{"compound": "4H-SiC", "system": "carbon–nitrogen defect pair (C_Si–N_C), 4H polytype, charge 0, spin 1/2, on the hexagonal site of C and the quasi-cubic site of Si, about Cs symmetry, nucleus: Si with 4 C at 1.87 to 1.90 Å, 2.66 Å from the atom with the most spin, mean of 2 alike", "method": "HSE06", "remark": "the isotropic part lacks core polarization", "²⁹Si HFC Axx (principal value of smallest magnitude) [MHz]": -64.5, "²⁹Si A-tensor principal component of second-largest magnitude [MHz]": -65.9, "silicon-29 hyperfine interaction along the principal axis of strongest coupling [MHz]": -76.5}